Compound & Symmetry & Case & Method & Remark & Result \\
\hline
Ti2GeO6 & P42/mnm & Sb substituting for Ti, 1 in 8 & HSE06 & doubtful & net spin moment of the cell 1 μB \\
ilmenite SnTiO3 & - & sheet, 2-layer-thick film & LDA & - & electron affinity 3.5 eV \\
monoclinic Sr3Au2Pb4 & C2/m & - & optB88-vdW & - & calculated band gap 0.0 eV \\
orthorhombic LiSrBi (100) & Pnma & 8.1 Å slab & HSE06 & - & electron affinity 3.2 eV \\
monoclinic Au4Ag2LiCd2 & Cm & - & PET-OMAD-S (machine-learned potential) & - & shear modulus (Hill average) 30.72 GPa; Young's modulus (Hill average) 84.22 GPa; highest zone-centre vibration of the computed cell 319.4 cm⁻¹; energy of mixing from Au4Ag2Li3 and Au4Ag2Cd3 in the C2/m structure -13.45 meV/atom; Poisson's ratio (Hill average) 0.371; longitudinal speed of sound in a polycrystal 3.341 km/s \\
monoclinic VNiGe (010) & P2_1/m & 10.1 Å slab & HSEsol+SOC & - & density of states within about 0.2 eV of the Fermi level 0.499 states/eV per atom \\
orthorhombic cesium calcium bromide (100) & Cmcm & 6.4 Å slab & HSE06 & - & electron affinity 1.5 eV \\
Mg2Zn3Ga4 & Fmmm & (110) surface, 8.8 Å film & PBEsol & doubtful: the cells may differ in a second way, such as a distortion that only some of them made, so their differences needn't come from the stated change & density of states within about 0.2 eV of the Fermi level 0.331 states/eV per atom \\